Computed values

Compound & Symmetry & Case & Method & Remark & Result & experimental value \\
\hline
InAgY & #189 & - & MGGAC & - & calculated band gap 0.00 eV & - \\
Mn$_{5}$VNb$_{4}$ & #123 & - & PET-OMat-S (machine-learned potential) & - & lowest optical phonon at the zone centre (negative if imaginary) 59.18 cm⁻¹ & - \\
Zn$_{3}$Cd$_{3}$STe$_{5}$ & #1 & neutral Te vacancy (site 5 of 5), 24-atom supercell, elemental reference states & r2SCAN+SOC & doubtful: it includes the strain energy of another functional's geometry & defect formation energy 2.75 eV & - \\
Po$_{2}$Bi$_{2}$Se & #166 & I incorporated on the Se sublattice, sublattice concentration 1/7 & HSE06+D3(BJ) & - & calculated gap between filled and empty levels 0.000 eV & - \\
L21 InPt$_{2}$Sc (110) surface & - & 6.9 Å thick film & r2SCAN & - & calculated band gap 0.00 eV & - \\
Al$_{3}$GaP$_{2}$As$_{2}$ & #38 & - & DSH & - & calculated band gap 2.00 eV & - \\
AuYSi (11$\bar{2}$0) surface & #187 & 8.5 Å thick film & MS1 & - & work function 3.87 eV & - \\
ZnScMg$_{2}$ & #139 & - & PBEsol & - & elastic constant C33 72.17 GPa; elastic constant C44 53.56 GPa; Poisson's ratio (Hill average) 0.235; longitudinal speed of sound in a polycrystal 5.526 km/s; transverse speed of sound in a polycrystal 3.253 km/s; elastic Debye temperature 396.6 K & - \\
Fe$_{3}$Ti$_{2}$Sc (110) surface & #123 & 12.5 Å thick film & r2SCAN & doubtful & work function 4.20 eV & - \\
Co2NiGa & P4/mmm & - & SCAN & - & calculated band gap 0.00 eV & - \\
Ga$_{2}$Ta$_{5}$Si & #69 & neutral Si vacancy, supercell size: 32 atoms & r2SCAN & - & mean outward shift of the defect site's first shell of neighbours 0.004 Å; largest shift of a host atom 0.100 Å & - \\
CdSnSCl₂ & Cmcm & - & LDA & - & energy of formation -0.98 eV per atom & - \\
Co$_{2}$RuLa (11$\bar{2}$0) surface & #160 & 6.2 Å thick film & PBEsol+DMFT & - & largest lasting moment of a d shell in the paramagnet 1.358 μB; largest instantaneous moment of a d shell 1.791 μB; mass enhancement of the quasiparticles 3.159 & - \\
Ga$_{2}$IrRuSr (100) surface & #119 & 6.4 Å thick film & HSE03 & - & density of states within about 0.2 eV of the Fermi level 0.539 states/eV per atom & - \\
AlZnY$_{2}$ & #225 & neutral antisite Zn on the Al sublattice, 32-atom supercell, elemental reference states & HSE06 & doubtful: it includes the strain energy of another functional's geometry & defect formation energy 0.28 eV & - \\
CuNi$_{3}$Co$_{2}$ (0001) surface & #164 & 18.2 Å thick film & PBEsol & - & surface energy 2.10 J/m² & - \\
Al$_{2}$SrAs$_{2}$ (11$\bar{2}$0) surface & #194 & 4.0 Å thick film & vdW-DF2 & - & ionization potential 3.77 eV & - \\
Bi$_{3}$SbS$_{6}$ & #36 & - & r2SCAN & - & volume 27.0 Å³ per atom & - \\
Pt3AgCu8 & C2/m & (001) surface, 6.4 Å film & vdW-DF2 & doubtful & density of states within about 0.2 eV of the Fermi level 0.363 states/eV per atom & - \\
Mg$_{2}$Si$_{2}$PAs$_{3}$ & #5 & S incorporated on the P sublattice, sublattice concentration 1/4 & r2SCAN & - & substitution energy 0.42 eV & - \\
Cu$_{3}$NiCo$_{2}$ & #156 & - & PET-OMat-S (machine-learned potential) & - & energy of formation 0.08 eV per atom & - \\
GaIn$_{4}$P$_{5}$ (100) surface & #82 & 18.3 Å thick film & HSE06 & - & calculated band gap 1.69 eV & bulk Ga0.2In0.8P (alloy, F-43m): band gap 1.54 eV (single crystal, 300 K, direct, absorption) \\
Bi4As3 & R-3m & Mg substituting for Bi (3-fold site), 1 in 16 & BEEF-vdW & doubtful & density of states within about 0.4 eV of the Fermi level 0.498 states/eV per atom & - \\
TiF3 & Pm-3m & Hf substituting for Ti, 1 in 8 & r2SCAN & - & density of states within about 0.4 eV of the Fermi level 0.480 states/eV per atom; spin polarisation near the Fermi level 99.96 %; net spin moment of the cell 8 μB; largest spin moment on one atom 0.960 μB & - \\